First-principles data

| compound | symmetry | system | theory | remark | result |
|---|---|---|---|---|---|
| surface decomposition of CH₂C* to CHC* + H* on the Si termination of Mo₅Si₃(110) | - | - | harmonic transition-state theory on RPBE//rev-vdW-DF2 | the barrier may be too low, as DFT didn't follow the whole path | log10(k_f/s⁻¹) at 200 °C 1.2; log10(k_f/s⁻¹) at 300 °C 3.3; log10(k_f/s⁻¹) at 400 °C 4.9; log10 of the reverse rate coefficient in s⁻¹ per surface site at 300 °C, for unit coverages of the reacting species 5.8 |
| SiH₃SiH* dissociation to SiH₃* + SiH* on NiSi₂(111)-Si | - | - | r2SCAN+rVV10//rev-vdW-DF2 | the same calculation in rev-vdW-DF2 missed its lab check | activation energy from the adsorbed reactant 0.31 eV |
| amorphous Al₂O₃ with 7.2 F atoms/nm² | - | surface O atom (bonded to 3 Al; 3.7 Å below the adsorbate-free surface's top heavy atom) beside intact adsorbed AlMe3, coverage 0.90 × 10¹⁴ cm⁻² | r2SCAN+rVV10 | one small patch, and a learned potential made the glass; the surface is metastable, as it has a lower form; partly dissociated, with a bond stretched by over 18%; at best metastable, as a reacted form is lower; a bond of the surface opens | distance from O to its nearest bonded Al neighbour 1.78 Å; distance from O to its farthest bonded Al neighbor 1.86 Å |
| Cl atom elimination from InClBr₂ upon gas-phase electron capture to leave the InBr₂⁻ anion | - | - | r2SCAN-D4//ωB97X-D3(BJ) | not checked against measurements | thermochemical threshold at 0 K 0.38 eV |
| Mg3Co2Ga7 | C2/c | r2SCAN structure, axes a < c < b | hybrid DFT (HSE06) | - | ρ·λ (constant-MFP model, with ρ taken as 3/Tr σ) 20.7 ×10⁻¹⁶ Ω m² |
| low-density amorphous InGaZnO₄ (5.24 g/cm³) | - | O atom (bonded to 2 In and 1 Zn; 3.50 Å from the defect) at interstitial H (charge +1; as a hydroxyl; nearest metals Ga at 2.3 Å, Zn at 2.6 Å, Zn at 2.8 Å, Ga at 3.3 Å and In at 3.5 Å) | LAK on r2SCAN geometries | such values missed their lab check; a learned potential made the glass | ¹⁷O C_Q 4.62 MHz |
| free pair of neutral cobalt and platinum atoms | - | lowest electronic state found, relative to the separated-atom limit | scalar-relativistic MP2 | not checked against measurements; lacks spin-orbit coupling, which matters here; less sure, as one determinant describes the pair poorly | energy relative to the separated atoms at R = 1.5 Å 10.82 eV; energy relative to the separated atoms at R = 1.6 Å 5.402 eV; energy relative to the separated atoms at R = 1.8 Å 0.303 eV; energy relative to the separated atoms at R = 2 Å -1.779 eV |
| bare Cu(111) | - | reaction AlMe2(OiPr) → AlMe(OiPr)* + Me* (AlMe2(OiPr) = isopropoxodimethylaluminium), 0.88 nm² cell | r2SCAN+rVV10 | - | d_TS(Al–C) of the bond cleaved in the reaction 3.09 Å; lower bound on the saddle-point imaginary frequency 40 cm-1 |
| P in place of one Si atom 3.5 Å below the Ni-terminated δ-Ni2Si(100) surface | - | axes b < a < c | BEEF-vdW on rescaled rev-vdW-DF2 geometries | the same calculation in rev-vdW-DF2 missed its lab check on pure metals; the clean slab may be magnetic | substitution energy of P for Si (P referenced to gas-phase PH₃ minus 3/2 H₂, Si to solid Si) 0.16 eV |
| AlN(0001) fully covered by NH₂ and NH₃ in a 3:1 ratio, one per top Al site | - | reaction N-H* + Hf(OtBu)4 → N-Hf(OtBu)3* + tBuOH (Hf(OtBu)4 = tetrakis(tert-butoxo)hafnium), 1.00 nm² supercell | ωB97M-V//r2SCAN+rVV10 | not checked against measurements; the polar slab has an unscreened field | reaction energy to the adsorbed products, relative to the separated reactants -0.28 eV; reaction energy from the separated reactants to the separated products 0.17 eV; reaction energy from the separated reactants to the separated products, with the surface annealed -1.53 eV; product desorption energy 0.45 eV |
| NH adsorbed on hydroxylated anatase TiO2(001), with 4.7 terminal OH per nm² | - | coverage 0.78 per nm², intact | r2SCAN+rVV10 | the real surface's reconstruction is left out; at best metastable, as a reacted form is lower in r2SCAN+rVV10 | deformation energy of the surface 1.94 eV; adsorbate distortion energy 0.01 eV; interaction energy between the deformed adsorbate and the deformed surface -3.57 eV; nonlocal dispersion contribution to the adsorption energy -0.11 eV; adsorption-induced change in zero-point energy 0.24 eV; highest adsorbate harmonic frequency 3465 cm-1 |
| RhGe₄ | P3₁21, no. 152 | structure optimized with r2SCAN | LAK + Boltzmann transport with a constant mean free path | the same calculation in r2SCAN missed its lab check; so anisotropic that a polycrystal's value can lie far from the mean | effective carrier density derived from the magnitude of the averaged Hall coefficient at 295 K 0.495 ×10²² cm⁻³; Hall mobility per nm of mean free path at 295 K 3.49 cm²/Vs |
| Si₂N₂O (disilicon dinitride oxide) | - | oxygen recoil atom, single 13.1 eV recoil event, 200-atom sinoite supercell with a > b > c at 0 K, struck atom 2-fold coordinated by Si, momentum tilted approx. 3° from [01̄0], at 100° to the direction of a bonded atom | DFT (r2SCAN) | not checked against measurements | maximum potential energy along the trajectory relative to the perfect crystal 11.73 eV |
| amorphous Si3N4 with 4.3 NH2 and 4.3 NH per nm² | - | tricarbonyl(trimethylenemethane)ruthenium adsorbed on a full inhibitor layer of benzenethiol (bound by PhSH + NH2* → C6H5S* + NH3; 3.4 per nm²), 1.16 nm² cell, gas at 10 Pa | transition-state theory on rev-vdW-DF2//r2SCAN+rVV10 | not checked against measurements; one patch of a glass that a learned potential made; the slab has a lower form; with estimated vibrations | base-10 logarithm of the equilibrium fractional coverage of the intact adsorbate at 250 °C, without reactions -10.4 |
| Si (silicon) | Fd3̄m, no. 227 | Ge_Si at a Lomer edge dislocation, Burgers vector 1/2⟨110⟩, line along ⟨110⟩, glide plane (001), core structure: 5/7 ring, one defect per 15.4 Å of line | DFT (r2SCAN) | this method missed its lab check; the crystal between the cell's cores is strongly sheared | defect–dislocation interaction energy, attraction counted as positive, Fermi energy 0.21 eV above the valence band edge 0.20 eV; defect–dislocation interaction energy, attraction counted as positive, Fermi energy 0.54 eV above the valence band edge 0.20 eV |
| gas-phase reaction MoO₂I₂ + HCOOH → MoO₂(HCOO)I + HI | - | - | ωB97X-D3(BJ) | - | entropy of activation at 298 K and 1 bar (singlet pathway, from separated reactants) -166.2 J/(mol K); zero-point vibrational energy contribution to the enthalpy of activation from separated reactants along the singlet path -10.9 kJ/mol |
| otherwise H-terminated Si(001)-(2×1) | - | reaction B2H6(g) → BH3* + BH3(g) (dissociative adsorption) at the two atoms of one dimer (bare Ge and bare Ge), 2.36 nm² surface cell | rev-vdW-DF2//r2SCAN+rVV10 | r2SCAN+rVV10 missed its lab check on barriers; the products lie above the transition state; the saddle covers only part of the step | ΔE‡ (from the adsorbed state) 0.53 eV; TS energy vs. separated reactants 0.19 eV; overall energy barrier including desorption (largest rise from any state to a later one) 1.01 eV |
| amorphous indium gallium zinc oxide with an atomic ratio of In:Ga:Zn = 2:2:1 | - | O atom (bonded to 1 In and 2 Zn at 1.94 to 2.04 Å), no defects, quench #8 | LAK on r2SCAN geometries | such values missed their lab check; a learned potential made the glass | ¹⁷O C_Q 4.41 MHz |
| RP-phase Ba₂ZrO₄ | - | (001) thin film, +2% in-plane biaxial strain, P42/ncm, ideal Ruddlesden-Popper setting with a ≤ b | DFT (PBEsol) | the same calculation in r2SCAN+rVV10 missed its lab check; r2SCAN+rVV10 missed a lab check of how strain shifts anatase's soft mode | a-axis soft-mode frequency 94 cm-1; ω_soft (E ∥ b) 94 cm-1; soft-mode frequency (E ∥ c) 153 cm-1; soft-mode fraction of the ionic dielectric constant along a 0.39; ratio of the soft-mode dielectric strength to the ionic permittivity along b 0.39; soft-mode share of the c-axis lattice permittivity 0.46 |
| amorphous In-Ga-Zn oxide (In:Ga:Zn = 3:1:2) | - | O atom (neighbours Zn at 1.95 Å (which has 4 O), Zn at 2.06 Å (4 O), In at 2.19 Å (5 O), In at 2.23 Å (6 O); 2.4 Å from the defect) at interstitial H (charge 0; as H on metal; nearest metals Zn at 1.8 Å, In at 2.3 Å, In at 2.8 Å, Zn at 3.0 Å and Ga at 3.1 Å) | LAK on r2SCAN geometries | a learned potential made the glass; the structure isn't a minimum in HSE06; this form is never the stable one in HSE06 | l = 0 component of the spin population in the atom's PAW augmentation sphere 0.005 electrons; p-projected spin density integrated over the atomic PAW sphere 0.072 electrons |
| OH⁻ + ZnH fragmentation channel in DEA to gaseous ZnH(OH) | - | - | ωB97M-V//ωB97X-D3(BJ) | not checked against measurements | thermochemical threshold at 0 K 2.64 eV |
| Si(NHSiH₃)₃–NH₂ molecule in water | - | starting species, no attack yet on the dash-marked bond | ωB97M-V/SMD//B3LYP-D4 | - | Wiberg bond index (WBI) for the Si-N bond to the departing group 0.82; IAO partial charge of the central Si 1.76 e; IAO-derived partial atomic charge on the N being displaced -1.05 e; E(HOMO) -9.426 eV; orbital energy of the possibly diffuse LUMO 0.859 eV |
| single In adatom on freestanding monolayer graphene with a divacancy edged by 4 alternating N and O dopants | - | adsorption site, 70-atom periodic sheet | r2SCAN+rVV10 | - | Φ (atom side) 3.85 eV |
| B–O bond cleavage in B(OH)₂-OSi(OH)₃ (a borosilicate glass cluster model) by H₂F₃⁻ in aqueous solution | - | microsolvated by 3 extra waters, 1 mol/L etchant, associative route | PBE0-D3(BJ)/SMD//B3LYP-D4 | this method missed its lab check; in ωB97M-V/SMD it lies below a neighboring minimum, so is no barrier from that side | ΔG(separated reactants → TS2) at 25 °C (H transfer) 20.4 kJ/mol |